Calculated properties

[r2SCAN+rVV10] monoclinic As1 Pd2 Sn1 (P21/c): magnetic moment = 0.0 μB per atom
[r2SCAN meta-GGA] Sr3CoON2 (P4/mmm): formation energy = -1.3 eV per atom
[r2SCAN+rVV10] rhombohedral Ge3 Li1 Sb1 Te5 (R3m): magnetic moment = 0.0 μB per atom
[r2SCAN meta-GGA] KNaSi2O5 (P21/c): density = 2.70 g/cm³, energy above competing phases = -7 meV/atom, cohesive energy = 5.57 eV/atom
[HSE06 hybrid DFT] monoclinic As1 Bi1 Te3 (P21/m): calculated least direct gap = 1.13 eV
[r2SCAN meta-GGA] Fe7Co2 (P-3m1) (remark: 40% if the elements aren't told apart): share of the equilibrium shape on its main form of face = 21 %
[r2SCAN+rVV10] orthorhombic C2 Ga1 Zr4 (Cmcm): formation energy = -0.8 eV per atom
[r2SCAN meta-GGA] (0 0 1)-oriented orthorhombic Ag1 La3 N1 surface (Cmcm): surface energy = 0.8 J/m²
[r2SCAN+rVV10] (1 1 0)-oriented orthorhombic Ba2 O5 Sc2 surface (Ima2): surface energy = 1.2 J/m²
[r2SCAN meta-GGA] triclinic Li7 Nb12 O24 (P-1): volume = 11 Å³ per atom
[r2SCAN meta-GGA] monoclinic Co1 Ir2 Te6 (C2/m): density = 9.44 g/cm³, energy above competing phases = 12 meV/atom, cohesive energy = 3.90 eV/atom, states at Fermi level = 0.26 per eV per atom
[r2SCAN+rVV10] trigonal cadmium fluorosulfate (P-3): formation energy = -1.7 eV per atom